First-principles data

* Co2AuCuN in P4/mmm, #123: DFT-PBEsol volume 11.0 Å3/atom
* ScRh2Ni in P4/mmm, #123, substitutional Fe on the Rh site, 1/16 substitution: DFT-PBEsol mean density of states in a window of roughly ±0.4 eV centred on E_F 1.067 states/eV per atom, spin polarization P close to the Fermi level -0.83 %, net spin magnetic moment per cell 3.386 μ_B, largest atomic spin magnetic moment 2.708 μ_B
* tetragonal Pt3Al in P4/mbm, #127: TM mean density of states in a window of roughly ±0.4 eV centred on E_F 0.535 states/eV per atom
* Nb12Bi3Sb in Fm-3, #202: MS2 (remark: doubtful: it includes the strain energy of another functional's geometry) formation energy -0.17 eV atom⁻¹
* Ti3Pt2NiSi3 in P3m1, #156, neutral Ni-site vacancy, 36-atom supercell: DFT-HSE06 calculated maximum gap around the Fermi energy 0.896 eV, calculated ε(lowest unoccupied) − ε(highest occupied) 0.896 eV
* Hf2IrCo2, (100) film, with a thickness of about 10 Å, orientation given in the ordered crystal's own axes: DFT-HSE06 mean density of states in a window of roughly ±0.2 eV centred on E_F 0.434 states/eV per atom, spin polarization P close to the Fermi level 18.39 %, largest atomic spin magnetic moment 2.097 μ_B
* BaAu2InBi in I-4m2, #119: PET-OMat-S (machine-learned potential) volume 28.8 Å3/atom
* VFe2C in Pna2_1, #33: DFT-r2SCAN (remark: doubtful) mean density of states in a window of roughly ±0.4 eV centred on E_F 0.610 states/eV per atom, spin polarization P close to the Fermi level -34.89 %, largest atomic spin magnetic moment 2.344 μ_B, alloy formation enthalpy from the Pnma parent compounds V3C and Fe3C -24.16 meV/atom